First-principles data

## AlNbO4 [Pbcn]
DFT-r2SCAN results
D_calc: 5.07 g cm⁻³
E_compound − E_competing phases: 17 meV/atom
cohesive energy Ec: 6.64 eV/atom

## TiScAs [I4/mmm]
DFT-r2SCAN results
D_calc: 5.19 g cm⁻³
E_compound − E_competing phases: 11 meV/atom
cohesive energy Ec: 4.97 eV/atom
density of states at the Fermi level: 0.55 per eV per atom

## CrNdSrO4 [I4mm]
DFT-HSE06 results
D_calc: 6.40 g cm⁻³
E_compound − E_competing phases: -12 meV/atom

## Hg8Mg7PbO16 [C2/m]
r2SCANh results
D_calc: 8.29 g cm⁻³
E_compound − E_competing phases: 43 meV/atom

## VZr15O32 [P1]
DFT-r2SCAN results
D_calc: 5.72 g cm⁻³
E_compound − E_competing phases: 19 meV/atom
cohesive energy Ec: 7.42 eV/atom

## Sn2Hf5 [R-3m]
DFT-r2SCAN results
D_calc: 12.34 g cm⁻³
E_compound − E_competing phases: 126 meV/atom
cohesive energy Ec: 5.68 eV/atom
density of states at the Fermi level: 0.93 per eV per atom

## Ga2Mg2SrN4 [P4/m]
DFT-r2SCAN results
D_calc: 4.78 g cm⁻³
E_compound − E_competing phases: -31 meV/atom
cohesive energy Ec: 4.17 eV/atom
observed: Ga2Mg2SrN4 (tetragonal, I4/m): density = 4.77 g/cm³ (173 K, calculated from X-ray cell)

## AlZn3Zr2 [R-3m]
DFT-PBEsol results
D_calc: 6.86 g cm⁻³
E_compound − E_competing phases: -1 meV/atom
density of states at the Fermi level: 0.88 per eV per atom

## Nb15RuN16 [Cm], spin polarisation off
DFT-r2SCAN results
D_calc: 8.35 g cm⁻³
cohesive energy Ec: 6.78 eV/atom
density of states at the Fermi level: 0.243 per eV per atom

## Zn2TeSe [R3m]
DFT-r2SCAN results
D_calc: 5.46 g cm⁻³
E_compound − E_competing phases: 31 meV/atom
cohesive energy Ec: 2.61 eV/atom

## RbMn4S8 [R-3m]
DFT-r2SCAN results
D_calc: 2.83 g cm⁻³
E_compound − E_competing phases: -21 meV/atom
cohesive energy Ec: 3.80 eV/atom
density of states at the Fermi level: 0.27 per eV per atom

## hafnium fluoride [I4/mmm], spin polarisation off
DFT-r2SCAN results
D_calc: 6.42 g cm⁻³
cohesive energy Ec: 5.93 eV/atom
observed: HfF4 (C2/c): cohesive energy = 5.97 eV per atom (heats of formation); HfF4 (monoclinic, C2/c): density = 7.13 g/cm³

## Ba2ZnO3 [C2/c]
DFT-r2SCAN results
D_calc: 6.17 g cm⁻³
E_compound − E_competing phases: -28 meV/atom
cohesive energy Ec: 4.80 eV/atom

## Sr8CrHf7N16 [C2/m]
r2SCANh results
D_calc: 8.25 g cm⁻³
E_compound − E_competing phases: 94 meV/atom

## InGd3 [Pm-3m]
DFT-r2SCAN results
D_calc: 8.35 g cm⁻³
E_compound − E_competing phases: -18 meV/atom
cohesive energy Ec: 4.00 eV/atom
density of states at the Fermi level: 0.73 per eV per atom

## rock-salt ScAs [Fm-3m]
DFT-r2SCAN results
D_calc: 4.85 g cm⁻³
cohesive energy Ec: 5.04 eV/atom
density of states at the Fermi level: 0.107 per eV per atom
observed: cohesive energy = 227 kcal/mol (six-coordinate structure)

## Al2AuTm [Cmcm]
DFT-r2SCAN results
D_calc: 9.27 g cm⁻³
E_compound − E_competing phases: 11 meV/atom
density of states at the Fermi level: 0.25 per eV per atom

## Si2Se [Cmcm]
r2SCAN+rVV10 results
D_calc: 3.27 g cm⁻³
E_compound − E_competing phases: 53 meV/atom
cohesive energy Ec: 4.31 eV/atom

## TaInS2 [P-6m2]
r2SCAN+rVV10 results
D_calc: 7.29 g cm⁻³
E_compound − E_competing phases: -42 meV/atom
cohesive energy Ec: 5.31 eV/atom
density of states at the Fermi level: 0.33 per eV per atom

## Ti32Ga7N24S [P-6m2], spin polarisation off
DFT-r2SCAN results
D_calc: 5.58 g cm⁻³
cohesive energy Ec: 6.14 eV/atom
density of states at the Fermi level: 0.289 per eV per atom

## Cu6SnO8 [Fm-3m]
DFT-r2SCAN results
D_calc: 5.46 g cm⁻³
E_compound − E_competing phases: 51 meV/atom
cohesive energy Ec: 4.23 eV/atom

## V5Se8 [C2/m]
r2SCAN+rVV10 results
D_calc: 5.87 g cm⁻³
E_compound − E_competing phases: 107 meV/atom
cohesive energy Ec: 4.44 eV/atom
density of states at the Fermi level: 0.29 per eV per atom

## RuHf6Sb2 [P-62m]
DFT-r2SCAN results
D_calc: 12.45 g cm⁻³
E_compound − E_competing phases: 15 meV/atom
cohesive energy Ec: 6.05 eV/atom
density of states at the Fermi level: 0.64 per eV per atom

## BeZnO2 [Pna21]
r2SCAN+rVV10 results
D_calc: 4.93 g cm⁻³
E_compound − E_competing phases: 22 meV/atom
cohesive energy Ec: 5.12 eV/atom

## Cu2FeSiSe4 [I-42m]
DFT-r2SCAN results
D_calc: 5.20 g cm⁻³
E_compound − E_competing phases: 19 meV/atom
cohesive energy Ec: 3.78 eV/atom

## Cr2PbTl2O8 [R-3m]
r2SCAN+rVV10 results
D_calc: 7.00 g cm⁻³
E_compound − E_competing phases: -8 meV/atom
cohesive energy Ec: 4.59 eV/atom

## BiNi2Sc5 [I4/mcm]
DFT-r2SCAN results
D_calc: 5.53 g cm⁻³
E_compound − E_competing phases: 18 meV/atom
cohesive energy Ec: 4.44 eV/atom
density of states at the Fermi level: 0.88 per eV per atom

## HgMoHf2 [Fm-3m]
DFT-r2SCAN results
D_calc: 14.01 g cm⁻³
E_compound − E_competing phases: 144 meV/atom
cohesive energy Ec: 4.75 eV/atom
density of states at the Fermi level: 0.62 per eV per atom

## MoHgTe2 [R3m]
DFT-r2SCAN results
D_calc: 7.85 g cm⁻³
E_compound − E_competing phases: 42 meV/atom
cohesive energy Ec: 2.86 eV/atom

## NbO [Pm-3m]
DFT-r2SCAN results
D_calc: 7.23 g cm⁻³
E_compound − E_competing phases: -52 meV/atom
cohesive energy Ec: 6.83 eV/atom
density of states at the Fermi level: 0.35 per eV per atom
observed: density = 7.3 g/cm³ (X-ray), cohesive energy = 7.3 eV per atom (heat of atomization of crystalline solid)

## Tc2WZr [Fm-3m]
DFT-r2SCAN results
D_calc: 12.10 g cm⁻³
E_compound − E_competing phases: -39 meV/atom
cohesive energy Ec: 6.85 eV/atom
density of states at the Fermi level: 0.28 per eV per atom

## W4Ba11O23 [P1]
DFT-r2SCAN results
D_calc: 6.64 g cm⁻³
E_compound − E_competing phases: 5 meV/atom
cohesive energy Ec: 6.08 eV/atom